Calculated properties

| Compound | Symmetry | System | Functional | Result |
|---|---|---|---|---|
| Si$_{3}$GeO$_{8}$ | Pmmm, #47 | +0.5% uniaxial strain along [100] | r2SCAN meta-GGA | longest distance from O to its first shell of neighbours 1.884 Å; mean transverse strain -0.149 % |
| WGePbO6 | P2 | at 0.5 GPa | DFT (PBEsol) | longest distance from O to its first shell of neighbours 1.832 Å; change in volume -6.323 % |